First-principles data

## low-density a-InGaZnO4 (ρ = 5.24 g/cm³), Zn atom (bonded to 4 O at 1.91 to 2.22 Å), quenched structure 3, no defects
HSE06 on r2SCAN geometries results
remark: such values missed their lab check; a learned potential made the glass; the sign means little, as η is near 1
quadrupole coupling C_Q of ⁶⁷Zn: 32.3 MHz